Formula & Symmetry & Case & Functional & Remark & Result \\
\hline
tetragonal Zr3HfO8 & P-4m2, #115 & - & rSCAN & - & mean electron effective mass 0.89 m_e \\
monoclinic NaCO2 & P2_1/c, #14 & -0.5% uniaxial strain along [010] & WC & - & calculated band gap 3.3 eV \\
tetragonal InCsS2 & I-42d, #122 & - & PET-OMAD-S (machine-learned potential) & without LO-TO splitting & highest zone-center phonon frequency 340 cm-1 \\
monoclinic HfMoZr2Si4 & Pm, #6 & - & r2SCAN meta-GGA & - & mean distance from the Mo site to its 7 nearest neighbours 2.673 Å \\